Calculated properties

At the DD-RSH-CAM level, a Ni interstitial defect in bromellite (beryllium oxide) (remark: a lower state may be missing; less sure for a partly filled d or f shell; the host's gap may be too wide; this method missed its lab check) shows a (2+/+) CTL above the VBM of 6.17 eV, a (2+/+) CTL below the CBM of 5.50 eV, a (+/0) CTL above the VBM of 8.11 eV, a (+/0) CTL below the CBM of 3.57 eV, a (0/-) CTL above the VBM of 9.33 eV and a (0/-) CTL below the CBM of 2.34 eV.
According to DD-r²SCAN, Cr on Si's site in β-Si3N4 (P63/m) (net spin 3 μB at charge -1 and 4 μB at charge -2) has a (-/2-) CTL above the VBM of 4.65 eV and a (-/2-) CTL below the CBM of 2.30 eV.
At the DFT-HSE06 level, C on the Al site in zinc blende aluminum phosphide (remark: a lower state may be missing; a charge may not be stable; this method missed its lab check) shows a (0/-) CTL above the VBM of 2.22 eV and a (0/-) CTL below the CBM of 0.06 eV.
At the G0W0 from r²SCAN + r²SCAN relaxation energies level, a Ti interstitial defect in baddeleyite (zirconia) (remark: a lower state may be missing; less sure for a partly filled d or f shell; the host's gap may be too narrow; not converged with the cell's size; not checked against measurements) shows a (3+/2+) CTL above the VBM of 3.17 eV and a (2+/+) CTL above the VBM of 4.08 eV.
According to DD-RSH-CAM, an O interstitial defect in wurtzite indium nitride (P6₃mc, #186) (remark: an unsure finite-size correction; a charge may not be stable; a lower state may be missing; this method missed its lab check) has a (2+/+) CTL above the VBM of 0.29 eV and a (2+/+) CTL below the CBM of 0.39 eV.
At the DFT-HSE06 level, a Ta interstitial defect in In₄AsP₃ (P4̄3m, #215) (ordered alloy) (remark: a lower state may be missing; spin-orbit coupling matters here, and is left out; less sure for a partly filled d or f shell; a charge may not be stable; an unsure finite-size correction; this method missed its lab check) shows a (5+/4+) CTL above the VBM of 0.24 eV and a (5+/4+) CTL below the CBM of 0.91 eV.
According to DFT-r2SCAN, Zn on Al's site next to interstitial H in wurtzite AlN (P63mc) (in its lowest form at each charge) (remark: the pair may not be bound; not checked against measurements) has a (0/2-) CTL above the VBM of 3.47 eV, a d(E_T − E_V)/dp, 0/-2 level of 0 meV/GPa and a pressure coefficient of the energy separation from the (0/-2) level up to the CBM of 42 meV/GPa.
According to G0W0 from r²SCAN + r²SCAN relaxation energies, a N interstitial defect in o-hafnium oxide (Pca2₁, #29) (remark: a lower state may be missing; a charge may not be stable; the host's gap may be too narrow; not converged with the cell's size; not checked against measurements) has a (3+/2+) CTL above the VBM of 1.62 eV and a (2+/+) CTL above the VBM of 1.12 eV.
At the DFT-HSE06 level, vanadium on the Si site in low quartz (silica) (spin-polarized, total moment 1 μB at charge state 0 and 2 μB at charge state -1) shows a (0/-) CTL above the VBM of 4.92 eV and a (0/-) CTL below the CBM of 2.90 eV.
According to DFT-r2SCAN, a defect pair of a H interstitial defect and N on the O site in α-alumina (energetically preferred configuration in each charge state) (remark: the pair may not be bound; not checked against measurements) has a (0/2-) CTL above the VBM of 6.04 eV, a d(E_T − E_V)/dp, 0/-2 level of 18 meV/GPa and a pressure coefficient of the energy separation from the (0/-2) level up to the CBM of 32 meV/GPa.
At the G0W0 from r²SCAN + r²SCAN relaxation energies level, interstitial W in HfZrO4 (P-1) (an ordered alloy) (remark: a lower state may be missing; spin-orbit coupling matters here, and is left out; less sure for a partly filled d or f shell; the host's gap may be too narrow; not converged with the cell's size; not checked against measurements) shows a (3+/2+) CTL above the VBM of 3.12 eV, a (2+/+) CTL above the VBM of 3.94 eV and a (+/0) CTL above the VBM of 4.19 eV.
At the DD-r²SCAN level, B on Mg's site next to B on Mg's site in MgO (Fm-3m) (in its lowest form at each charge) (remark: not checked against measurements) shows a (2+/0) CTL above the VBM of 4.84 eV, a d(E_T − E_V)/dp, +2/0 level of -9 meV/GPa and a pressure coefficient of the energy separation from the (+2/0) level up to the CBM of 74 meV/GPa.
At the DFT-HSE06 level, O interstitial defect in amorphous InGaZnO₄ (at a site where it rests at charge 0 as a peroxide ion, with O bonded to Ga at 1.98 Å, Zn at 2.23 Å, In at 2.25 Å, and O bonded to Ga at 1.97 Å, Zn at 2.43 Å) (remark: a learned potential made the glass; not checked against measurements, and a related check on crystals missed; one site in one model) shows a (0/2-) CTL above the VBM of 1.14 eV.
At the dielectric-dependent range-separated hybrid r²SCAN level, an adatom of W on free-standing monolayer 2H-WSe2 (remark: the same atoms are lower as another defect; such values missed their lab check) shows a (2+/+) CTL above the VBM of -0.13 eV, a (2+/+) CTL below the CBM of 2.71 eV, a defect level ε(+2/+1) with respect to the vacuum level of -5.90 eV, a (+/0) CTL above the VBM of 0.82 eV, a (+/0) CTL below the CBM of 1.76 eV and a defect level ε(+1/0) with respect to the vacuum level of -4.95 eV.
According to DFT-r2SCAN, Ag on the Zn site in wurtzite zinc oxide (spin-polarized, total moment 2 μB at charge state +1 and 1 μB at charge state 0) (remark: one charge would lose its carrier to a band; this method missed its lab check) has a (+/0) CTL above the VBM of -0.08 eV and a (+/0) CTL below the CBM of 1.34 eV.
According to DFT-r2SCAN, a single N-for-O substitution in an amorphous oxide with cation composition In:Ga:Zn = 1:3:2 (O site, originally CN = 3 with r(O–Ga) = 1.82, 1.83 Å and r(O–Zn) = 1.99 Å) (remark: a learned potential made the glass; not checked against measurements, and a related check on crystals missed; one site in one model) has a (+/-) CTL above the VBM of 0.69 eV.